compound & symmetry & case & theory & remark & result & measured \\
\hline
As1 Co1 Hf1(100) surface & Pnma & 9.6 Å slab & HSE06 hybrid DFT & doubtful: it includes the strain energy of another functional's geometry & γ_surf 2.2 J m-2 & - \\
In8TeS2Se5 & - & neutral Se-on-S antisite (site 2 of 2) in a sheet, 32-atom cell & DFT (PBEsol) & doubtful & E_vac − E_CBM 4.2 eV & - \\
Ca1 Hf1 Ir1 & P4/nmm & Ta incorporated on the Hf sublattice (Ta_Hf), 1/8 substitution & DFT (PBEsol) & - & density of electronic states g(E) within roughly 0.4 eV on either side of the Fermi level 0.877 states/eV per atom & - \\
Cu2 Ge1 Se2 Te1(100) surface & Imm2 & 8.1 Å slab & HSE06 hybrid DFT & - & theoretical energy band gap 0.6 eV & - \\
Co1 Rh1 Si2 Sr1 & I-4m2 & - & v2-sregTM & - & density of electronic states g(E) within roughly 0.2 eV on either side of the Fermi level 0.344 states/eV per atom & - \\
CdO (cadmium oxide) & I4/m & - & PBEsol+D3(BJ) & - & theoretical energy band gap 0.2 eV & CdO (Fm-3m): optical gap 2.1 eV (mostly optical gaps, may exceed electronic gap) \\
Mo1 Ta1 W5 & Fmm2 & - & HISS & - & theoretical energy band gap 0.0 eV & - \\
Al3 Ca3 Ni1 Si2(10-10) surface & P-62m & 17.7 Å slab & SCAN+rVV10 & - & density of electronic states g(E) within roughly 0.2 eV on either side of the Fermi level 0.534 states/eV per atom & - \\